Computed values

Calculations on a Zn atom (with a share of the trapped electrons; neighbours O at 1.97, 2.06 and 2.09 Å; nearest metal In at 2.58 Å; 2.43 Å from the defect) at interstitial H (charge -1; as a hydroxyl; nearest metals Zn at 2.4 Å, Zn at 2.5 Å, Zn at 2.7 Å, In at 3.2 Å and Ga at 3.3 Å) in low-density a-InGaZnO4 model with ρ = 5.53 g·cm⁻³ with HSE06 on r²SCAN geometries (remark: such values missed their lab check; a learned potential made the glass; it may ionize in a larger cell; metals trap two of the electrons, and in HSE06 such forms are almost never as stable as charge +1; includes a lasting rearrangement of the glass) yield a ⁶⁷Zn NMR quadrupolar coupling parameter C_Q of 20.5 MHz and an EFG tensor asymmetry of 0.56.